DFT results

- CuSnF6 (space group C2/c): DFT-r2SCAN shortest Cu–F distance 1.92 angstrom, shortest Sn–F distance 1.94 angstrom
- VCr2Co5 (space group I4/mmm): DFT-r2SCAN smallest cobalt–cobalt separation d_min 2.49 angstrom, shortest V–Co distance 2.49 angstrom, smallest chromium–chromium separation d_min 2.50 angstrom
- NaCaMn2(HPO4)2(PO4) (space group C2/c): r²SCAN+U shortest H–O distance 1.03 angstrom, shortest P–O distance 1.52 angstrom, shortest Mn–O distance 2.16 angstrom, shortest Ca–O distance 2.34 angstrom, shortest Na–O distance 2.35 angstrom
- Sc4ZrIn5 (space group P4/mmm, no. 123): DFT-r2SCAN shortest Sc–In distance 3.13 angstrom, shortest Zr–In distance 3.15 angstrom
- Cs5TaO4F2 (space group Amm2, no. 38): r²SCAN+rVV10 shortest Ta–O distance 1.86 angstrom, shortest Cs–F distance 2.89 angstrom, shortest Cs–O distance 2.89 angstrom
- V4WRu (space group P4/mmm): DFT-r2SCAN smallest vanadium–vanadium separation d_min 2.59 angstrom, shortest V–Ru distance 2.60 angstrom, shortest V–W distance 2.63 angstrom
- SrNi10P6 (space group Pnma, no. 62): DFT-r2SCAN shortest Ni–P distance 2.16 angstrom, shortest Sr–P distance 3.15 angstrom
- Y5IrAu2 (space group Pbam, no. 55): DFT-r2SCAN shortest Y–Ir distance 2.65 angstrom, shortest Y–Au distance 2.96 angstrom
- Y2Ru2Zn3 (space group C2/m, no. 12): DFT-r2SCAN smallest ruthenium–ruthenium separation d_min 2.37 angstrom, shortest Ru–Zn distance 2.45 angstrom, shortest Y–Ru distance 3.00 angstrom
- BaNi4Sb2 (space group R-3m, no. 166): DFT-r2SCAN smallest nickel–nickel separation d_min 2.41 angstrom, shortest Ni–Sb distance 2.50 angstrom, shortest Ba–Sb distance 3.45 angstrom
- Cs3NaNp2Se6 (space group C2/m, no. 12): r²SCAN+rVV10 shortest Np–Se distance 2.84 angstrom, shortest Na–Se distance 3.04 angstrom, shortest Cs–Se distance 3.49 angstrom
- NbNi4Zn5 (space group P4/mmm, no. 123): DFT-r2SCAN shortest Ni–Zn distance 2.46 angstrom, shortest Nb–Zn distance 2.80 angstrom
- Ca2Au (space group Pnma, no. 62): DFT-r2SCAN shortest Ca–Au distance 3.03 angstrom
- Ti3TaRu4 (space group I4/mmm, no. 139): DFT-r2SCAN shortest Ti–Ru distance 2.66 angstrom, shortest Ta–Ru distance 2.68 angstrom
- Ba2Au (space group Fm-3m): DFT-r2SCAN shortest Ba–Au distance 3.43 angstrom
- Pt2AuIn (space group Pmmm, no. 47): DFT-r2SCAN shortest Pt–In distance 2.83 angstrom, shortest Pt–Au distance 2.85 angstrom
- Cs6PtCl2 (space group Pnnm, no. 58): r²SCAN+rVV10 shortest Cs–Pt distance 3.33 angstrom, shortest Cs–Cl distance 3.47 angstrom
- Na2Ba4Ru2O11 (space group Amm2, no. 38): DFT-r2SCAN shortest Ru–O distance 1.78 angstrom, shortest Na–O distance 2.19 angstrom, shortest Ba–O distance 2.69 angstrom
- Ba2AuIn3 (space group Cm, no. 8): DFT-r2SCAN shortest Au–In distance 2.91 angstrom, smallest indium–indium separation d_min 3.00 angstrom, shortest Ba–In distance 3.45 angstrom, shortest Ba–Au distance 3.50 angstrom
- Sr16V12O39 (space group P1): r²SCAN+U shortest V–O distance 1.78 angstrom, shortest Sr–O distance 2.44 angstrom
- SrTi2F11 (space group P-1): DFT-r2SCAN shortest Ti–F distance 1.77 angstrom, smallest fluorine–fluorine separation d_min 1.94 angstrom, shortest Sr–F distance 2.48 angstrom
- Bi2ScCrO6 (space group P2_1/c, no. 14): r²SCAN+U shortest Cr–O distance 2.01 angstrom, shortest Sc–O distance 2.11 angstrom, shortest Bi–O distance 2.27 angstrom
- AgH2F3 (space group C2/c): DFT-r2SCAN shortest H–F distance 1.02 angstrom, shortest Ag–F distance 2.43 angstrom
- C22H32N12O10Zn (space group P-1, no. 2): r²SCAN+rVV10 shortest O–H distance 0.98 angstrom, shortest C–H distance 1.08 angstrom, shortest C–O distance 1.23 angstrom, smallest nitrogen–nitrogen separation d_min 1.31 angstrom, shortest C–N distance 1.33 angstrom, smallest carbon–carbon separation d_min 1.38 angstrom
- TlInAs2O7 (space group P-1, no. 2): DFT-r2SCAN shortest As–O distance 1.66 angstrom, shortest In–O distance 2.10 angstrom, shortest Tl–O distance 2.75 angstrom
- TlBa2PuO6 (space group C2/m, no. 12): DFT-r2SCAN shortest Pu–O distance 2.00 angstrom, shortest Tl–O distance 2.64 angstrom, shortest Ba–O distance 2.67 angstrom
- Tl2U2O7 (space group C2/m): DFT-r2SCAN shortest U–O distance 1.85 angstrom, shortest Tl–O distance 2.61 angstrom
- AgSiTeO6 (space group C2/c, no. 15): DFT-r2SCAN shortest Si–O distance 1.76 angstrom, shortest Te–O distance 1.90 angstrom, shortest Ag–O distance 2.18 angstrom
- Zr2CuIn (space group P4/mmm, no. 123): DFT-r2SCAN shortest Zr–Cu distance 2.84 angstrom, smallest indium–indium separation d_min 3.12 angstrom
- NiPt5Ag2 (space group I4/mmm, no. 139): DFT-r2SCAN shortest Ni–Pt distance 2.70 angstrom, smallest platinum–platinum separation d_min 2.70 angstrom, smallest silver–silver separation d_min 2.76 angstrom
- Sc4PtGa3 (space group Pmm2): DFT-r2SCAN smallest gallium–gallium separation d_min 2.63 angstrom, shortest Pt–Ga distance 2.70 angstrom, shortest Sc–Pt distance 2.74 angstrom, shortest Sc–Ga distance 2.79 angstrom
- CsNiPaSe3 (space group P2_1/m, no. 11): r²SCAN+rVV10 shortest Ni–Se distance 2.38 angstrom, shortest Pa–Se distance 2.70 angstrom, shortest Cs–Se distance 3.52 angstrom